- bilayer of GaSe-type Ga2SSe (S-Ga-Ga-Se from the bottom) in AbbA CaaC stacking, stacking listed bottom to top, anions in uppercase: rev-vdW-DF2 (remark: not checked against measurements; sensitive to the choice of valence shells) energy referenced to the AbbA BccB configuration 3.34 meV per unit cell, perpendicular distance between facing atomic planes of neighbouring layers 3.190 Å
- parallel bilayer of GaSe with its upper layer shifted 5/12 of the cell's long diagonal from AbbA AbbA stacking, at +2% biaxial strain, sites lettered from the bottom, anions in capitals, AbbA BccB is at 1/3: r2SCAN+rVV10 (remark: not checked against measurements) energy referenced to the AbbA BccB configuration 8.86 meV per unit cell, perpendicular distance between facing atomic planes of neighbouring layers 3.341 Å, potential step ΔV (upper minus lower vacuum) -9.7 mV
- bilayer of GaSe-type Ga2SeTe (Se-Ga-Ga-Te from the bottom) on GaSe-type Ga2SeTe (Te-Ga-Ga-Se from the bottom) midway between AbbA BccB and AbbA CaaC stacking, stacking listed bottom to top, anions in uppercase: rev-vdW-DF2 (remark: not checked against measurements; sensitive to the choice of valence shells) energy referenced to the AbbA BccB configuration 18.39 meV per unit cell, perpendicular distance between facing atomic planes of neighbouring layers 3.276 Å
- bilayer of GaSe-type GaInTe2 (Te-Ga-In-Te from the bottom) on GaSe-type GaInTe2 (Te-In-Ga-Te from the bottom) midway between AbbA BccB and AbbA CaaC stacking, stacking listed bottom to top, anions in uppercase: rev-vdW-DF2 (remark: not checked against measurements; sensitive to the choice of valence shells) energy referenced to the AbbA BccB configuration 23.67 meV per unit cell, perpendicular distance between facing atomic planes of neighbouring layers 3.491 Å
- bilayer of GaSe-type In2SSe (Se-In-In-S from the bottom) on GaSe-type In2SSe (S-In-In-Se from the bottom) midway between AbbA BccB and AbbA CaaC stacking, stacking listed bottom to top, anions in uppercase: optB86b-vdW (remark: not checked against measurements; sensitive to the choice of valence shells) energy referenced to the AbbA BccB configuration 17.78 meV per unit cell, perpendicular distance between facing atomic planes of neighbouring layers 3.170 Å